DD-PBE0 on HSE06 geometries gives the aluminum-vacancy pair (Al(Zn)–V(Zn)) in ZnO (charge 0, spin 1/2, about C1 symmetry, nucleus: Zn with 4 O at 1.97 to 1.98 Å, 4.81 Å from the atom with the most spin) (remark: the isotropic part lacks core polarization) an isotropic ⁶⁷Zn hyperfine coupling a of -1.74 MHz and an axial ⁶⁷Zn hyperfine coupling b (A∥ = a + 2b) of 0.35 MHz.